First-principles data

GeGaSbSe4 (I-4m2) by rev-vdW-DF2 → formation energy from the elements -0.18 eV per atom
cubic perovskite rubidium magnesium trifluoride by DFT (PBEsol) → static dielectric constant 6.4
GeSnSeTe (P4/mmm) by vdW-DF-cx → mean atomic volume 27.4 Å³ per atom
VNb₂WC₄ (Pmm2, no. 25) by DFT (LDA) (remark: doubtful: it includes the strain energy of another functional's geometry) → formation energy from the elements -0.17 eV per atom